Computed values

- amorphous Si3N4 surface with 4.3 NH2 nm⁻² and 4.3 NH nm⁻², reaction N-H* + Ru(tmm)(CO)3 → N-Ru(CO)3(tmm·H)* (Ru(tmm)(CO)3 = tricarbonyl(trimethylenemethane)ruthenium) at a full inhibitor layer of methanesulfonic acid (bound by MeSO3H + NH2* → CH3SO3* + NH3; 3.4 per nm²), 1.16 nm² surface unit cell: rev-vdW-DF2//r2SCAN+rVV10 (remark: not checked against measurements; a higher saddle may lie on the way; from a constrained structure, not a true saddle; its edge-sharing tetrahedra may be unusually reactive; one patch of a glass that a learned potential made; the slab has a lower form; the true top may be higher) saddle-point energy relative to the isolated reactants 2.49 eV, energy barrier with respect to the adsorbed state 3.03 eV, shift of the transition-state energy by the inhibitor, inhibited less uninhibited surface, each at its best site 2.10 eV
- SiOCH model surface of methylated a-SiO2 (2.8 Si-CH3/nm², 1.4 OH/nm²), reaction O-H* + MoCl5 → O-MoCl4* + HCl at a full inhibitor layer of bis(dimethylamino)dimethylsilane (bound by SiMe2(NMe2)2 + H* → SiC4H12N* + C2H7N; 0.7 per nm²), 1.45 nm² surface unit cell: optB88-vdW//r2SCAN+rVV10 (remark: not checked against measurements; its electronic state is in doubt; one patch of a glass that a learned potential made; the slab may have a lower form) saddle-point energy relative to the isolated reactants 1.34 eV, shift of the transition-state energy by the inhibitor, inhibited less uninhibited surface, each at its best site 1.60 eV
- bare Ru(0001) surface, reaction Ru(dmbd)(CO)3 → Ru(dmbd)(CO)2* + CO* (Ru(dmbd)(CO)3 = tricarbonyl(2,3-dimethylbutadiene)ruthenium) at a full inhibitor layer of (dimethylamino)trimethylsilane (bound by SiMe3(NMe2) → SiC5H14N* + ½ H2; 1.9 per nm²), 1.57 nm² surface unit cell: r2SCAN+rVV10 (remark: not checked against measurements; from a constrained structure, not a true saddle; the inhibitors move aside, over an unknown barrier; the top may be a constrained point on the way into the layer) saddle-point energy relative to the isolated reactants 0.67 eV